First-principles data

Task: estimate the HSE06 hybrid DFT result for C2H13B11KNO (C2/m).
Answer: calculated band-gap energy 6.1 eV

Q: What does HSE06 hybrid DFT give for ordered TlI0.25Br0.75 (Cmmm)?
A: The calculated band-gap energy is 2.5 eV.

Q: What does r2SCAN meta-GGA give for Ni4Co3 (I4/mmm)?
A: The calculated band-gap energy is 0.0 eV.

Task: estimate the HSE06 hybrid DFT result for PuIn2CsBr6 (P1).
Answer: calculated band-gap energy 2.7 eV